Simulation summary

formula, space group, system, functional, remark, result
Nb11Os, Immm, external pressure of 6 GPa, DFT (r2SCAN), -, density of states within about 0.4 eV of the Fermi level 1.035 states/eV per atom
La4Pt2Cu3Ag3, Fmm2, -, rev-vdW-DF2, doubtful: it includes the strain energy of another functional's geometry, energy of mixing from La2PtCu3 and La2PtAg3 in the Pmm2 structure 15.69 meV/atom
In2TeS4, C2/m, (001) plane strained biaxially by -1.5%, HSE06+D3, -, lowest optical phonon at the zone centre (negative if imaginary) -94.51 cm⁻¹
Mo2SeTe3, Pm, -3% uniaxial strain along [100], rVV10, -, "density of states within about 0.2 eV of the Fermi level 0.243 states/eV per atom; energy relative to the unstrained cell 8.032 meV/atom; uniaxial stress, positive in tension -3.420 GPa"